With r2SCAN+rVV10, we obtain for a P atom (bonded to 3 H, and to Mo of the surface) of intact adsorbed PH3 on bare Mo(110) surface (coverage 0.89 per nm²) (remark: at best metastable, as a reacted form is lower) a shortest bond length P-H of 1.43 Å, a longest bond length P-H of 1.50 Å, a bond length P-Mo (to the surface) of 2.86 Å and a height above the adsorbate-free surface's top heavy atom of 2.9 Å.
With r2SCAN+rVV10, we obtain for a P atom (bonded to 3 H, and to Hf of the surface) of intact adsorbed PH3 on hydroxylated monoclinic HfO2(-111), with 2.3 terminal OH and 2.3 bridging OH per nm² (coverage 0.76 per nm²) a shortest bond length P-H of 1.41 Å, a longest bond length P-H of 1.42 Å, a bond length P-Hf (to the surface) of 2.88 Å and a height above the adsorbate-free surface's top heavy atom of 1.0 Å.